Simulation summary

HSE06 hybrid DFT gives O on S's site in Ge4SeS3 (space group P-1) (an ordered alloy, on the 2i site with 3 Ge neighbours at a mean 2.43 Å) (remark: a charge may not be stable; a further charge may be stable) a highest thermodynamically stable charge state of 0.00 e and a lowest stable charge state of -2 e. HSE06 hybrid DFT predicts that an Ir dopant on an Al site (Ir_Al) in InAl3As4 (space group P-43m) (chemically ordered alloy) (remark: a charge may not be stable) has a highest thermodynamically stable charge state of 2 e. DD-RSH-CAM predicts that interstitial C in Al8SbAs7 (space group F-43m) (an ordered alloy) (remark: a lower state may be missing; this method missed its lab check) has a highest thermodynamically stable charge state of 1 e. r²SCAN with HSE06 band edges gives an Er dopant on a Mg site (Er_Mg) in MgZn3Se4 (space group P-43m) (chemically ordered alloy) (remark: this method missed its lab check) a highest thermodynamically stable charge state of 1 e and a lowest stable charge state of 0.00 e. r²SCAN+rVV10 with HSE06 band edges predicts that Br on Sb's site in Al2SbAs (space group P-4m2) (an ordered alloy) (remark: a further charge may be stable) has a highest thermodynamically stable charge state of 2 e and a lowest stable charge state of 0.00 e.